First-principles data

Task: estimate the r²SCAN+rVV10 result for BaAg2BiS4 (I-42m).
Answer: imaginary part of the interband dielectric function at 3 eV 8.0 and imaginary part of the interband dielectric function at 5 eV 6.2

Q: What does r²SCAN+U give for Na3TbMo2O6 (C2/m)?
A: The VB1–VB2 splitting in the spin channel of the VBM is 0.04 eV.

Q: What does DFT-r2SCAN give for K2RuCl2F4 (C2/m)?
A: The Curie–Weiss θ is -0.78 K.

Task: estimate the DFT-r2SCAN result for HfNiRhIr (Pmmm).
Answer: shortest Hf–Rh bond length 2.71 Å and shortest Ni–Ir bond length 2.71 Å

Task: estimate the DFT-r2SCAN result for ScHfC (Pmmn).
Answer: calculated bandgap energy 0.0 eV

Task: estimate the r²SCAN+U result for BaFe4Sb2O12 (I4/m).
Answer: mean Ba Bader volume 26.6 Å³, mean Fe Bader volume 7.6 Å³, mean Sb Bader volume 9.0 Å³ and mean O Bader volume 13.5 Å³

Task: estimate the DFT-r2SCAN result for Sr2Pd3GaAl4 (P-4m2).
Answer: DOS at EF 0.57 per eV per atom

Q: What does DFT-r2SCAN give for FrBO2 (R-3c)?
A: The mean Fr Bader volume is 39.7 Å³, the mean B Bader volume is 1.9 Å³ and the mean O Bader volume is 18.9 Å³.

Q: What does DFT-r2SCAN give for SrRhAl6 (P4/mmm)?
A: The EFG tensor eigenvalue Vzz for Sr is 4.45 ×10²¹ V/m², the EFG asymmetry (Sr) is 0.00, the magnitude of the Sr quadrupole coupling constant is 32.8 MHz, the highest Sr NQR frequency is 5.47 MHz, the EFG tensor eigenvalue Vzz for Rh is 1.75 ×10²¹ V/m² and the EFG asymmetry (Rh) is 0.00.

Q: What does r²SCAN+rVV10 give for C19H13Br2N3O2 (C2/c)?
A: The effective mass of electrons at an angle of 2° to the crystallographic c axis is 3.7 m_0.

Q: What does r²SCAN+U give for CoCrPaO6 (P-1)?
A: The site-projected magnetic moment of Cr is 0.88 Bohr magnetons and the site-projected magnetic moment of Pa is 0.04 Bohr magnetons.

Q: What does DFT-r2SCAN give for KPuO(PO4) (C2/c)?
A: The hole effective mass along the c axis is 2.1 m_0.